| Crystal | System | Method | Remark | NQCC C_Q for ¹⁷O [MHz] |
|---|---|---|---|---|
| amorphous InGaZnO4 (cooled at 270 K/ps) | O atom (bonded to 2 In and 2 Zn; 2.84 Å from the defect) at an O vacancy holding two H (charge +2; as one H on metal and a hydroxyl; the missing O was bonded to 1 In, 1 Ga and 2 Zn; nearest metals Ga at 1.8 Å, In at 2.1 Å, Zn at 2.4 Å, Zn at 2.5 Å and In at 3.5 Å) | LAK on r2SCAN geometries | such values missed their lab check; a learned potential made the glass | 1.49 |